DFT results

With RPBE//rev-vdW-DF2, we obtain for NO overlayer on δ-Ni<sub>2</sub>Si(100) with Ni termination (Miller indices for b < a < c) (1.05 nm² cell) (remark: not checked against measurements; the surface itself rearranges) a mean adsorption energy per adsorbate (negative if bound) (11.5 per nm²) of -0.89 eV and a mean adsorption energy per adsorbate (negative if bound) (13.4 per nm²) of -0.74 eV.